Computed values

TiCoCu (space group I4mm); r²SCAN; Ti magnetic moment: -0.33 μB; Co magnetic moment: 1.30 μB; Cu magnetic moment: -0.04 μB